Calculated properties

| crystal | system | method | remark | shortest H(adsorbate)-Ru(surface) bond length [Å] |
|---|---|---|---|---|
| H2 adsorbed on bare Ru(0001) | coverage 0.99 per nm², intact | vdW-DF2 | partly dissociated, with a bond stretched by over 18%; at best metastable, as a reacted form is lower in r2SCAN+rVV10 | 1.86 |
| H adatom on clean RuAl(110) | areal density of adsorbates: 1.00 nm⁻² | vdW-DF2 | - | 1.85 |